Calculated properties

| compound | space group | method | result |
|---|---|---|---|
| TiGe$_{2}$O$_{4}$ | P4$_{2}$/mbc | r2SCAN | density 4.42 g/cm³; energy above competing phases 89 meV/atom; cohesive energy 5.52 eV/atom |
| Sb$_{3}$SeS$_{3}$ | P$\bar{1}$ | r²SCAN+D4 | density 4.56 g/cm³; energy above competing phases 94 meV/atom; states at Fermi level 0.15 per eV per atom |
| Ba$_{15}$Cu$_{8}$PdW$_{8}$O$_{48}$ | Pmm2 | r²SCAN+U | density 7.48 g/cm³; energy above competing phases 38 meV/atom |
| Zr$_{5}$Ti$_{4}$N$_{10}$ | P$\bar{1}$ | r2SCAN | density 6.06 g/cm³; energy above competing phases 33 meV/atom; cohesive energy 6.86 eV/atom; states at Fermi level 0.29 per eV per atom |
| Pd$_{2}$CuGa | I4/mmm | r2SCAN | density 10.49 g/cm³; energy above competing phases -12 meV/atom; cohesive energy 4.23 eV/atom; states at Fermi level 0.23 per eV per atom |
| Ba$_{4}$Ni$_{3}$Cr(P$_{2}$O$_{7}$)$_{4}$ | P1 | r²SCAN+U | density 4.09 g/cm³; energy above competing phases 81 meV/atom |
| TlTaF$_{8}$ | C2/m | r²SCAN+rVV10 | density 5.07 g/cm³; energy above competing phases 56 meV/atom; cohesive energy 4.64 eV/atom |
| ordered Cd$_{0.5}$Zn$_{0.5}$SiP$_{2}$ | I$\bar{4}$ | r2SCAN | density 3.70 g/cm³; energy above competing phases 14 meV/atom; cohesive energy 3.51 eV/atom |